Calculated properties

At the r2SCAN+rVV10 level, C₄H₇NO₆P₂S₂ (P1̄) shows an electron DOS mass m_de of 6.3 m_e, a N_C (300 K) of 4e+20 per cm³, an energy of the next conduction band above the lowest one of 0.13 eV, an effective mass of a hole (m*_h) of 6.7 m_e, a density of states effective mass of holes of 5.2 m_e and an effective DOS N_v (T = 300 K) of 3e+20 per cm³.